- NiRh2F12 [P-1, No. 2]: r2SCAN+U+rVV10 me* at 4° from b 24 m_e, effective mass of electrons at an angle of 8° to the normal of the (100) plane 45 m_e
- C17H14CoN2O4 [P-1, No. 2]: r2SCAN+rVV10 electron mass 14° off the ab-plane normal 1.2 m_e, electron effective mass at 14° from the a axis 3.3 m_e, me* (⊥ ac) 38 m_e
- K2Zn6O7 [P42/mnm, No. 136]: r2SCAN meta-GGA conduction-band effective mass parallel to the ab plane 0.30 m_e, electron effective mass along [001] 0.26 m_e
- CsBe2VCl8 [R-3, No. 148]: r2SCAN+U+rVV10 conduction-band effective mass parallel to the ab plane 7.7 m_e, electron effective mass along [001] 34 m_e
- RuSbP [Pmn21]: r2SCAN meta-GGA me* along b 0.45 m_e, effective electron mass in the a direction 0.91 m_e, electron effective mass along [001] 2.1 m_e
- CaPdTeO6 [P-31c, No. 163]: r2SCAN meta-GGA conduction-band effective mass parallel to the ab plane 3.6 m_e, electron effective mass along [001] 29 m_e
- Tl2CdSnO6 [R3, No. 146]: r2SCAN meta-GGA conduction-band effective mass parallel to the ab plane 0.14 m_e, electron effective mass along [001] 0.13 m_e
- RbBaSb [P63/mmc, No. 194]: r2SCAN+rVV10 conduction-band effective mass parallel to the ab plane 0.41 m_e, electron effective mass along [001] 0.22 m_e